DFT results

We ran phonons at Γ and the response to a field (r2SCAN+rVV10) on LaRhSe3 [Pnma] and found that its static dielectric constant εs (AMSET input) is 27.1 and its effective polar optical phonon energy ħω_po is 17 meV. We ran phonons at Γ and the response to a field (r2SCAN+rVV10) on CdAlSbSe [R3m] and found that its static dielectric constant εs (AMSET input) is 10.8 and its effective polar optical phonon energy ħω_po is 25 meV. We ran phonons at Γ and the response to a field (r2SCAN+rVV10) on ordered Mg0.8Cd0.2Te [P3m1] and found that its static dielectric constant εs (AMSET input) is 7.8 and its effective polar optical phonon energy ħω_po is 31 meV. When scheelite SrWO4 [I41/a] is calculated with phonons at Γ and the response to a field (r2SCAN), the static dielectric constant εs (AMSET input) is 8.7 and the effective polar optical phonon energy ħω_po is 44 meV. When CdZnSeS [R3m] is calculated with phonons at Γ and the response to a field (r2SCAN+rVV10), the static dielectric constant εs (AMSET input) is 9.7 and the effective polar optical phonon energy ħω_po is 33 meV. When CuHg2AlTe4 [Pmn21] is calculated with phonons at Γ and the response to a field (r2SCAN+rVV10), the static dielectric constant εs (AMSET input) is 15.4 and the effective polar optical phonon energy ħω_po is 12 meV. We ran phonons at Γ and the response to a field (r2SCAN) on Al4C2SeS [I-4] and found that its static dielectric constant εs (AMSET input) is 10.3 and its effective polar optical phonon energy ħω_po is 66 meV. When MgCd4S5 [I-4] is calculated with phonons at Γ and the response to a field (r2SCAN+rVV10), the static dielectric constant εs (AMSET input) is 8.2 and the effective polar optical phonon energy ħω_po is 38 meV. When Tl2HgSnSe4 [I-42m] is calculated with phonons at Γ and the response to a field (r2SCAN+rVV10), the static dielectric constant εs (AMSET input) is 26.7 and the effective polar optical phonon energy ħω_po is 12 meV. We ran phonons at Γ and the response to a field (r2SCAN) on LiScS2 [R-3m] and found that its static dielectric constant εs (AMSET input) is 19.2 and its effective polar optical phonon energy ħω_po is 50 meV. We ran phonons at Γ and the response to a field (r2SCAN) on Sr3GeBr2 [Immm] and found that its static dielectric constant εs (AMSET input) is 18.6 and its effective polar optical phonon energy ħω_po is 17 meV. When K2ZnSnTe4 [I-42m] is calculated with phonons at Γ and the response to a field (r2SCAN+rVV10), the static dielectric constant εs (AMSET input) is 11.0 and the effective polar optical phonon energy ħω_po is 18 meV.